Simulation summary

r2SCAN+rVV10 run on Ge-substituted ZrO2 (monoclinic, P21/c) with a Ge cation fraction of 12.5%, stress-free, Zr28Ge4O64 SQS supercell, one configuration (remark: the monoclinic phase is strongly distorted) finished: Born effective charge Z* of Ge (average) = 4.17 e, Born effective charge Z* of Zr (average) = 5.28 e, Born effective charge Z* of O (average) = -2.57 e